Calculated properties

r²SCAN run on CaHfIr (space group P4/nmm, tetragonal) finished: first-neighbor distance r(Hf–Ir) = 2.65 Å, first-neighbor distance r(Ca–Ir) = 3.18 Å